Crystal & Symmetry & Case & Method & Remark & Result \\
\hline
wurtzite AlN & P6_3mc, no. 186 & interstitial nitrogen, charge -2, spin 1/2, about Cs symmetry, nucleus: N with 4 Al at 1.75 to 1.97 Å, with the most spin & hybrid DFT (HSE06) & this charge is never the stable one & ¹⁴N HFC principal value Aii (lowest in magnitude) 21.8 MHz; ¹⁴N principal hyperfine coupling constant (middle by magnitude) 22.3 MHz; principal ¹⁴N hyperfine coupling constant of largest magnitude 93.1 MHz; core polarisation term of the ¹⁴N isotropic HFCC -23.8 MHz \\
Cu & Fm-3m & O trapped at a vacancy, O next to 4 Cu & DFT (r2SCAN) & - & energy quantum of the softest of the three localised oxygen vibrations with the host held fixed 28 meV; ħω_2 of O in the frozen host (ω1 ≤ ω2 ≤ ω3) 38 meV; energy of the highest of the three local vibrational modes of O in a frozen host lattice 38 meV \\
amorphous SiO2 surface with an OH density of 4.1 nm⁻² & - & reaction Ru(acac)2(CO)2 → Ru(acac)2(CO)* + CO (Ru(acac)2(CO)2 = bis(acetylacetonato)dicarbonylruthenium) at a full inhibitor layer of (dimethylamino)trimethylsilane (bound by SiMe3(NMe2) + H* → SiC3H9* + C2H7N; 2.8 per nm²), 1.45 nm² cell, gas at 10 Pa & transition-state theory on rev-vdW-DF2//r2SCAN+rVV10 & not checked against measurements; a higher saddle may lie on the way; from a constrained structure, not a true saddle; one patch of a glass that a learned potential made; the slab has a lower form; with estimated vibrations & Arrhenius activation energy of the reaction from the adsorbed state at 250 °C 3.33 eV; log10 of the rate constant from the adsorbed state in s⁻¹ at 250 °C -21.0; log10(k_rev/s⁻¹) at 250 °C 9.6; log10 of the reactive uptake coefficient at 250 °C -33.7 \\
amorphous InGaZnO4 with 6.9 OH per nm² & - & reaction O-H* + Hf(NMe2)4 → O-Hf(NMe2)3* + HNMe2 (Hf(NMe2)4 = tetrakis(dimethylamido)hafnium) at a full inhibitor layer of aniline (bound by aniline + OH* → C6H6N* + H2O; 4.3 per nm²), less one molecule per cell,, 1.16 nm² cell, gas at 10 Pa & transition-state theory on optB88-vdW//r2SCAN+rVV10 & not checked against measurements; one patch of a glass that a learned potential made; the slab has a lower form; with estimated vibrations & log10(net TOF / s⁻¹) at 150 °C, without competing reactions -3.5; log10(net TOF / s⁻¹) at 250 °C, without competing reactions -4.0; log10(net TOF / s⁻¹) at 350 °C, without competing reactions -4.4 \\
the reaction Ti(CH3)Cl3* + H* → TiCl3* + CH4* on Si-terminated C49-TiSi2(021) (axes a < c < b) & - & - & RPBE//rev-vdW-DF2 & this method puts whole depositions too far uphill; the surface itself rearranges & ΔEr (each adsorbed species calculated separately) -0.85 eV \\
AlNi & Pm-3m, no. 221 & substitutional iron on the aluminum site & PBEsol on r2SCAN geometries & not checked against measurements & defect formation energy of dissolved Fe, chemical potentials fixed by bulk Fe and bulk Al 1.54 eV \\
Ir(111), with a quarter layer of O in fcc hollows (2×2) & - & surface Ir atom (bonded to 9 Ir, and to O and C of the adsorbate; 1.3 Å below the adsorbate-free surface's top heavy atom) beside reacted CoCp(CO)2 (split into C6H5CoO (on Ir) and CO (on Ir)), coverage 0.98 per nm² & r2SCAN ΔSCF on r2SCAN+rVV10 geometries & its lab check passed, but had no case like this; other products may be lower & EB(Ir 4f7/2) (EF = 0, calibrated to one experimental line) 60.47 eV; iridium 4f7/2 core-electron binding energy shift (ΔCEBE) from the same level in the substrate -0.33 eV; Ir 4f7/2 CLS in the initial-state approximation, relative to the substrate peak -0.36 eV; relaxation contribution to the Ir 4f7/2 chemical shift with respect to the substrate peak 0.03 eV \\
single-layer MoS2 with 11.5 adsorbed Cl atoms per nm² & - & reaction HCl(g) → Cl(surface) + 1/2 H2(g), 1.40 nm² cell & r2SCAN+rVV10 & not checked against measurements; a rebuilt layer, which a real surface needn't reach & coverage-averaged reaction energy, 0 → this coverage 0.92 eV \\
Σ55 (9-52)[11-2] symmetric tilt grain boundary in bcc Nb & - & - & DFT (r2SCAN) & this method missed its lab check & grain boundary energy per unit area 1.246 J/m²; excess volume per unit interface area 0.16 angstrom \\
the gas-phase reaction MoOCl4 + C6H5OH → Mo(OC6H5)(OH)Cl4 & - & second reactant: a molecular model of a phenolic hydroxyl; surface modeled: an oxidised carbon mask, or a resist & ωB97X-D3(BJ) & - & Mo partial charge in the first reactant (Hirshfeld scheme) 0.82 e; internuclear distance of the reacting H–O bond in the second reactant 0.96 angstrom; H-O Mayer BO (reacting bond, reactant 2) 0.96 \\
Pd + Hf system (two neutral atoms in free space) & - & lowest electronic state found, relative to the separate atoms & scalar-relativistic r2SCAN & not checked against measurements; lacks spin-orbit coupling, which matters here & interaction energy at a separation of 1.8 Å 0.261 eV; interaction energy at a separation of 2 Å -2.690 eV; interaction energy at a separation of 2.2 Å -3.501 eV \\
amorphous In-Ga-Zn oxide (In:Ga:Zn = 1:4:1) & - & O atom (bonded to 1 In and 2 Ga; 3.91 Å from the defect) at interstitial H (charge -1; as a hydroxyl; nearest metals Ga at 2.4 Å, Zn at 2.6 Å, In at 2.8 Å, In at 2.9 Å and Ga at 3.2 Å) & DFT (r2SCAN) & such values missed their lab check; a learned potential made the glass; metals trap two of the electrons, and in HSE06 such forms are almost never as stable as charge +1; the sign means little, as η is near 1 & ¹⁷O quadrupole coupling constant (C_Q) 3.73 MHz; asymmetry parameter η of the electric field gradient tensor 0.94 \\
Sb + Bi system (two neutral atoms in free space) & - & lowest electronic state found, head-on collision, by centre-of-mass energy & scalar-relativistic LDA & not checked against measurements & apsis of the collision at 300 eV 1.046 angstrom; apsis of the collision at 1000 eV 0.785 angstrom; apsis of the collision at 3000 eV 0.576 angstrom \\
gaseous Mo(PF3)5 & - & name: pentakis(trifluorophosphine)molybdenum & binary-encounter-Bethe (BEB) theory on Hartree-Fock orbitals with an ωB97M-V threshold & not checked against measurements; Hartree-Fock's electronic state may differ from DFT's & total electron-impact ionization cross section Q_ion(70 eV) 27.0 Å²; total electron-impact ionization cross section Q_ion(100 eV) 28.9 Å²; total electron-impact ionization cross section Q_ion(200 eV) 26.2 Å²; total electron-impact ionization cross section Q_ion(500 eV) 17.2 Å²; total electron-impact ionization cross section Q_ion(1000 eV) 11.0 Å² \\
hydroxylated α-Al2O3(0001), with 15.3 bridging OH per nm² & - & Si atom (in Cl2HSi; bonded to H and 2 Cl, and to O of the surface) of the adsorbed product of the step O-H* + SiHCl3 → O-SiHCl2* + HCl, coverage 0.73 per nm² & r2SCAN+rVV10 & the product may have lower forms & bonded Si–H distance 1.46 angstrom; bonded Si–Cl distance 2.09 angstrom; Si(adsorbate)-O(surface) bond distance 1.60 angstrom; vertical position with respect to the top non-H surface atom prior to adsorption 1.7 angstrom \\
diffusion of the N vacancy along the Σ13 (31-40) twin boundary in WC-type TaN & - & - & DFT (PBEsol) & not checked against measurements & E_seg relative to the same defect in bulk TaN (negative = bound) -2.50 eV \\
CH2NH adsorbed on Mo/N-terminated β-Mo2N(001) & - & - & detailed balance with unit sticking on RPBE//rev-vdW-DF2 & the same calculation in rev-vdW-DF2 missed its lab check on binding energies & log10 of the thermal desorption rate constant k_des in s⁻¹ at 200 °C 2.2; log10 of the thermal desorption rate constant k_des in s⁻¹ at 300 °C 4.9; log10 of the thermal desorption rate constant k_des in s⁻¹ at 400 °C 6.8 \\
Mo(110)-(2×1) with 0.5 ML of O in threefold hollow sites & - & surface Mo atom (bonded to 2 O and 10 Mo, and to Cl of the adsorbate; 1.1 Å below the adsorbate-free surface's top heavy atom; one of 2 alike) beside reacted TaCl5 (split into Cl4Ta (on Mo and O) and Cl (on Mo)), coverage 0.89 per nm² & RPBE ΔSCF on r2SCAN+rVV10 geometries & its lab check passed, but had no case like this; other products may be lower & EB(Mo 3d5/2) (EF = 0, calibrated to one experimental line) 228.24 eV; molybdenum 3d5/2 core-electron binding energy shift (ΔCEBE) from the same level in the substrate 0.34 eV \\
amorphous In-Ga mixed oxide with a molar In-to-Ga ratio of 1:1 & - & Ga atom (bonded to 4 O; 3.44 Å from the defect) at interstitial H (charge -1; as a hydroxyl; nearest metals In at 2.6 Å, In at 2.7 Å, Ga at 2.8 Å, In at 2.8 Å and In at 3.0 Å) & DFT (r2SCAN) & not checked against measurements; a learned potential made the glass; the structure isn't a minimum in HSE06; metals trap two of the electrons, and in HSE06 such forms are almost never as stable as charge +1; includes a lasting rearrangement of the glass; without the cell's charged background, about 0.2 eV higher per unit of positive charge; with the core hole its sign may differ & initial-state Ga 1s core-level binding energy shift relative to the Ga average in the defect-free film 0.34 eV; Ga 1s BE shift (initial state only, same atom, defective minus pristine) 0.04 eV \\
Zr(NEtMe)4 adsorbed on β-Si3N4(0001) with 6.0 F and 6.0 NH per nm² & - & coverage 0.67 per nm², intact & ωB97M-V//r2SCAN+rVV10 & not checked against measurements & adsorption energy, defined as E(adsorbate/surface) − E(surface) − E(free adsorbate) -0.83 eV \\
Si-I & - & iridium in an interstitial position, in its lowest form at each charge & hybrid DFT (HSE06) & - & acceptor level (0/−1) above Ev 0.63 eV; pressure dependence of the (0/-1) level above EV, d(ET − EV)/dP -22 meV/GPa; d(EC − ET)/dp, 0/-1 level 4 meV/GPa \\
gas-phase dissociation B(NMe2)2 → B(NMe2) + NMe2 & - & - & r2SCAN-D4//ωB97X-D3(BJ) & not checked against measurements & energy required to break the bond at T = 0 K 3.42 eV \\
In + La system (two neutral atoms in free space) & - & lowest electronic state found, positive if the La end is positive & scalar-relativistic r2SCAN & - & electric dipole moment at an internuclear distance of 0.35 Å 7.74 D; electric dipole moment at an internuclear distance of 0.4 Å 2.33 D; electric dipole moment at an internuclear distance of 0.45 Å 0.39 D; electric dipole moment at an internuclear distance of 0.5 Å -0.64 D; electric dipole moment at an internuclear distance of 0.6 Å 0.27 D; electric dipole moment at an internuclear distance of 0.7 Å 0.90 D \\
hydroxylated m-HfO2(-111) with terminal and bridging OH coverages of 2.3 and 2.3 nm⁻² & - & adsorbed product of the step O-Hf(NEtMe)3* → O-Hf(NEtMe)(NMeCHMe)* + HNEtMe (earlier: Hf(NEtMe)4 binds at O-H and loses NEtMe as HNEtMe), coverage 0.76 per nm² & r2SCAN on r2SCAN+rVV10 geometries & the product may have lower forms & change in the vacuum energy level from the adsorbate-free to the adsorbate-covered surface -0.62 eV \\
CoSi2 & Fm-3m, no. 225 & silicon monovacancy & RPBE + transition-state theory with r2SCAN vibrations & the same calculation in r2SCAN missed its lab check on diffusion in compounds; the vibrations may not be converged with the k-points & lg D of the migrating defect, D in cm² s⁻¹, 300 °C -15.3 \\
reaction Ni(dmap)2* → Ni(CH3N(CH2)CH2CH(CH3)O)(dmap)* + H* on Ni-terminated δ-Ni2Si(100) (axes b < a < c) & - & dmap: 1-dimethylamino-2-propoxide & RPBE//rev-vdW-DF2 & - & energy barrier for the surface reaction from the adsorbed initial state 1.22 eV; apparent activation energy relative to the gas-phase reactant 0.85 eV \\
β-NbPd3 & Pmmn & r2SCAN structure, axes c < a < b & r2SCAN + Boltzmann transport with a constant mean free path & this method missed its lab check; the bands' parts of the mean Hall coefficient nearly cancel, so unequal scattering could change even its sign; so anisotropic that a polycrystal's value can lie far from the mean & effective carrier density derived from the magnitude of the averaged Hall coefficient at 295 K 4.17 ×10²² cm⁻³; Hall mobility per nm of mean free path at 295 K 0.749 cm²/(V s) \\
beta-Ga2O3 & C2/m, no. 12 & carbon–carbon complex (C_O–C_O), charge -2, at a 3-fold site of O, Ci but nearly C2h symmetry, local vibrational mode: the 2nd highest of 3, shared by the defect's C and C & PBEsol at r2SCAN's lattice & its lab check passed, but had no case like this; may lie within the host's longitudinal optical band & harmonic frequency ω 832 1/cm \\
amorphous Ga-Zn mixed oxide with a molar Ga-to-Zn ratio of 1:1 & - & O atom (bonded to 2 Ga and 2 Zn; 2.43 Å from the defect) at interstitial H (charge -1; as a hydroxyl; nearest metals Ga at 2.4 Å, Zn at 2.4 Å, Zn at 2.7 Å, Zn at 3.1 Å and Zn at 3.2 Å) & DFT (r2SCAN) & such values missed their lab check; a learned potential made the glass; metals trap two of the electrons, and in HSE06 such forms are almost never as stable as charge +1; includes a lasting rearrangement of the glass & ¹⁷O quadrupole coupling constant (C_Q) 1.73 MHz; asymmetry parameter η of the electric field gradient tensor 0.78 \\
4H-CSi & - & nitrogen–hydrogen complex (N_i–H_i), in its lowest form at each charge & DFT (r2SCAN) & not checked against measurements & V_rel (q = +1, EF = VBM) 12.2 Å³; trace of the relaxation volume tensor for q = +1, EF at the CBM 12.6 Å³; formation energy shift per percent of tensile biaxial (001) strain, q = +1, at EF = EV -366 meV/%; minimum ∂E_form/∂ε over orientations, uniaxial tension along [100] with lateral relaxation, charge state +1, Fermi level at Ev -188 meV/%; max. dE_f/dε over orientations (uniaxial stress ∥ [100], tensile ε > 0, q = +1, EF = E_VBM) -64 meV/% \\
perovskite SrHfO3 supercell of 8 formula units with 1 Hf replaced by Y and another 1 by Ta & - & lowest arrangement found, stress-free, space group P-1, pseudocubic axes a ≤ b ≤ c & PBEsol on r2SCAN+rVV10 geometries & not checked against measurements & mean Born dynamical charge of strontium in the a direction 2.46 e; average Sr Born charge Z* parallel to b 2.50 e; site-averaged BEC of Sr along c 2.57 e; mean Born dynamical charge of hafnium in the a direction 5.73 e; average Hf Born charge Z* parallel to b 5.72 e; site-averaged BEC of Hf along c 5.69 e \\
Cu-doped Al Σ5 (210)[001] symmetric tilt grain boundary (fcc) & - & substituting for Al 1.3 Å from the boundary plane, one solute atom per 0.89 nm² & DFT (r2SCAN) & this method missed its lab check & energy change on moving the solute from a substitutional site in bulk Al to the segregation site -0.29 eV \\